Ta₉VGe₆ (space group Amm2) by vdW-DF3-opt2 -> D(E) averaged from about 0.4 eV below to about 0.4 eV above EF 0.572 states/eV per atom
MoSi5C6 (space group P3m1), Ga substituting for Si (site 4 of 5), 1 in 20 by GFN1-xTB (tight binding) -> D(E) averaged from about 0.4 eV below to about 0.4 eV above EF 0.206 states/eV per atom
SrPd₆In₆ (space group C2/m), neutral vacant indium site (site 1 of 3), 26-site supercell by r²SCAN -> D(E) averaged from about 0.4 eV below to about 0.4 eV above EF 0.425 states/eV per atom
Sn5Ge2Si5 (space group P3m1), Al substituting for Si (site 5 of 5), 1 in 15 by r²SCAN+SOC -> D(E) averaged from about 0.4 eV below to about 0.4 eV above EF 0.087 states/eV per atom